First-principles data

Calculations on Ta_Ge in diamond-cubic Ge (at the measured lattice, charge -1, spin 1, about Td symmetry, nucleus: Ge with 4 Ge at 2.44 to 2.45 Å, 6.19 Å from the atom with the most spin, mean of 12 alike) with HSE06 (remark: the isotropic part lacks core polarization) yield a ⁷³Ge A-tensor principal component with the smallest absolute value of -0.32 MHz, a ⁷³Ge hyperfine principal value A2 (ordered by magnitude) of -0.34 MHz and a principal ⁷³Ge HFCC of greatest magnitude of -0.52 MHz.